{"compound": "OH/H-terminated Ge(100)-(2×1) (one of each per dimer, all OH on the same side of the dimer row)", "system": "surface Ge atom (bonded to H and 2 Ge, and to C of the adsorbate; 1.5 Å below the adsorbate-free surface's top heavy atom) beside reacted C2H4 (inserted into a surface Ge-Ge bond), adsorption density 0.78 nm⁻²", "method": "r²SCAN ΔSCF on r²SCAN+rVV10 geometries", "remark": "a 3p hole stands in for the 3d one; other products may be lower", "Ge 3d5/2 binding energy (referenced to the vacuum level of the adsorbate-free surface, calibrated to one measured line) [eV]": 34.09, "Ge 3d5/2 chemical shift referenced to the substrate's own Ge 3d5/2 line [eV]": 0.25, "initial-state Ge 3d5/2 chemical shift referenced to the substrate signal [eV]": -0.13, "final-state term of ΔE_B(Ge 3d5/2) relative to the substrate peak [eV]": 0.38}